When fluorite-type MgF2 in Fm-3m is calculated with DFT (LDA), the energy relative to the rutile structure is 118.8 meV/atom. We ran DFT-r2SCAN on In2AlN3 (indium aluminum nitride) in P-3m1 (+2.4% biaxial strain in (0001), no Poisson relaxation) and found that its energy relative to the unstrained cell is 19.23 meV/atom and its mean in-plane stress, positive in tension is 11.28 GPa. When SnGe5C2 in R3m (-0.75% biaxial strain in the (0001) plane) is calculated with DFT-HSE06, the density of states within about 0.2 eV of the Fermi level is 0.055 states/eV per atom, the energy relative to the unstrained cell is 1.321 meV/atom and the mean in-plane stress, positive in tension is -1.573 GPa. When VSrAsO6 in P312 is calculated with r²SCAN+rVV10, the computed smallest direct gap is 2.062 eV.